Simulation summary

| Crystal | Symmetry | System | Method | Remark | Result |
|---|---|---|---|---|---|
| wurtzite ZnO | P63mc | Li on Zn's site next to Li on Zn's site, charge -1, spin 1/2, about C1 symmetry, nucleus: Zn with 4 O at 1.95 to 1.98 Å, 1.98 Å from the atom with the most spin | HSE | the isotropic part lacks core polarization | ⁶⁷Zn HFC tensor eigenvalue of least magnitude -17.5 MHz; ⁶⁷Zn HFC tensor eigenvalue of intermediate magnitude -18.7 MHz; principal component of A(⁶⁷Zn) with the largest absolute value -23.9 MHz |
| bare Mo(110) | - | ordered monolayer of the carboxylic acid C12H22O2 (R-COOH → RCOO* + ½ H2, R = undec-10-enyl) | optB88-vdW on rev-vdW-DF2 geometries | not checked against measurements; a small difference, which magnifies errors; at one density or more, a carboxylate has bent over, and binds through its carbon too | grafting energy per additional molecule between grafting densities of 3.58 and 4.09 nm⁻² (negative = favourable) -3.3 eV; grafting energy per additional molecule between grafting densities of 4.09 and 4.77 nm⁻² (negative = favourable) -3.6 eV |
| 4H-CSi | - | Mg_Si–Cl_C complex, 4H polytype, charge 0, spin 1/2, on the hexagonal site of C and the quasi-cubic site of Si, about C1 symmetry, nucleus: Cl with 3 Si at 2.21 to 2.47 Å and 1 Mg at 2.32 Å, part of the defect, 2.47 Å from the atom with the most spin | r2SCAN on HSE06 geometries | - | site spin magnetisation (Voronoi-cell integration) 0.020 electrons |
| clean (110) surface of tungsten | - | one impact of a neutral 5 eV H atom, incident along the normal, on a line that passes 0.87 Å from W at the top and 0.84 Å from W 2.1 Å below the top, slab at 0 K, depths below the host's highest atom, negative above it | r2SCAN molecular dynamics | one trajectory, not a mean; leaves out the loss to the electrons, which may be larger | lattice kinetic energy of the slab at time 9.5 fs 0.05 eV; lattice kinetic energy of the slab at time 11.5 fs 0.08 eV; lattice kinetic energy of the slab at time 16.7 fs 0.12 eV; lattice kinetic energy of the slab at time 21.9 fs 0.11 eV; lattice kinetic energy of the slab at time 29.7 fs 0.10 eV; lattice kinetic energy of the slab at time 35.8 fs 0.09 eV |
| the gas-phase abstraction Cu(P(CH3)3)(acac) + NH2 → Cu(CH3C(O)CHC(CH2)O)(P(CH3)3) + NH3 | - | acac: acetylacetonate | transition-state theory with Eckart tunneling on r2SCAN-D4//ωB97X-D3(BJ) | not checked against measurements | log10(k∞/cm³ molecule⁻¹ s⁻¹) at 100 °C -13.6; log10(k∞/cm³ molecule⁻¹ s⁻¹) at 200 °C -13.5; log10(k∞/cm³ molecule⁻¹ s⁻¹) at 300 °C -13.4; log10(k∞/cm³ molecule⁻¹ s⁻¹) at 400 °C -13.3 |
| HfO₄Si | I4₁/amd, no. 141 | Hᵢ–Y_Hf complex, in its lowest form at each charge | HSEsol | the pair may not be bound; not checked against measurements | lowest of the three principal elastic dipole components, charge -2, Fermi level pinned to the VBM (positive = lattice dilation) 11.6 eV; intermediate principal component of the defect elastic dipole in charge state -2, Fermi energy at the valence-band maximum, positive for a defect that expands the host 18.3 eV; highest elastic dipole principal value for the defect with charge -2, Fermi level at the top of the valence band (expansion positive) 26.0 eV |
| gas-phase insertion Ru(CH3)Cp(CO)2 + SiCl2 → Ru(SiCl2CH3)Cp(CO)2 | - | - | ωB97M-V//ωB97X-D3(BJ) | this method missed its lab check on transition metals' reaction enthalpies | enthalpy change of the reaction at 298 K -303.4 kJ/mol; molar Gibbs energy change on reaction at 100 °C and a pressure of 1 bar -232.3 kJ/mol; molar Gibbs energy change on reaction at 200 °C and a pressure of 1 bar -212.6 kJ/mol; molar Gibbs energy change on reaction at 300 °C and a pressure of 1 bar -192.9 kJ/mol; molar Gibbs energy change on reaction at 400 °C and a pressure of 1 bar -173.4 kJ/mol |
| thin-film GaN(0001) capacitor (wurtzite phase, RuO₂-terminated SrRuO₃(001) electrodes, short-circuited) | - | 8 cation planes thick, cubic perovskite SrRuO3 strained to fit the film, single domain, at the interface that the polarization points away from | r2SCAN+rVV10 | not checked against measurements; an electrode reconstructed; an interface reacted | Ga(film)–Ru(electrode) contacts per unit interface area 5.1 per nm²; shortest contact distance between film Ga and electrode Ru atoms 2.93 Å; average Ga(film)–Ru(electrode) bond length 3.04 Å |
| amorphous In-Ga mixed oxide with a molar In-to-Ga ratio of 1:5 | - | O atom (bonded to 1 In and 2 Ga; 3.28 Å from the defect) at an O vacancy (charge +2; the missing O was bonded to 3 Ga; nearest metals Ga at 1.4 Å, Ga at 2.2 Å, Ga at 2.4 Å, Ga at 3.4 Å and Ga at 3.5 Å) | r²SCAN | such values missed their lab check; a learned potential made the glass; the structure isn't a minimum in HSE06; includes a lasting rearrangement of the glass | ¹⁷O quadrupolar coupling constant C_Q 5.78 MHz; asymmetry parameter of the nuclear quadrupole interaction 0.46 |
| β-Si₃N₄(0001) surface terminated with 6.0 NH₂ and 6.0 NH per nm² | - | band of the N-H stretch of hydrogen-bonded NH bonded to two Si (one mode per cell) at the reacting site after the step N-H* + SiPh(OMe)3 → N-SiPh(OMe)2* + MeOH, 1.5 nm² cell | rev-vdW-DF2 | the product may have lower forms | avg. bond length (stretching bonds) 1.041 Å |
| amorphous Ga-Zn mixed oxide with a molar Ga-to-Zn ratio of 2:1 | - | Zn atom (bonded to 4 O; 2.88 Å from the defect) at an O vacancy (charge +2; the missing O was bonded to 2 Ga and 1 Zn; nearest metals Ga at 2.0 Å, Ga at 2.4 Å, Zn at 2.9 Å, Ga at 3.0 Å and Zn at 3.7 Å) | LAK on r2SCAN geometries | such values missed their lab check; a learned potential made the glass; includes a lasting rearrangement of the glass | ⁶⁷Zn quadrupole coupling C_Q (eQV_zz/h) -16.8 MHz |
| NNb | P6̄m2, no. 187 | Be_Nb | RPBE on r2SCAN geometries | not checked against measurements | solution energy of Be relative to bulk Be and bulk Nb 3.14 eV |